DFT results

hydroxyl-covered monoclinic ZrO2(-111) with a bridging OH density of 4.5 × 10¹⁴ cm⁻², surface Zr atom (bonded to 7 O; 1.6 Å below the adsorbate-free surface's top heavy atom) beside intact adsorbed acetone, θ = 0.75 nm⁻²
functional: r2SCAN ΔSCF on r2SCAN+rVV10 geometries
remark: its lab check passed, but had no case like this; a bond of the surface opens; less sure for a transition metal in a compound
binding energy offset of the zirconium 3d5/2 photoemission peak from the substrate's own peak: -0.26 eV
Zr 3d5/2 initial-state shift vs. the substrate line: -0.37 eV
final-state (screening) contribution to the Zr 3d5/2 binding energy shift from the substrate line: 0.11 eV